Calculated properties

At the HSE06 level, vacancy (CN = 4 site) neighboring Ti (HfO2 host, Δμ(O) = −3.8 eV) shows a relaxation energy of the first added electron of 1.10 eV and an optical depth of the first trapped electron of 3.52 eV.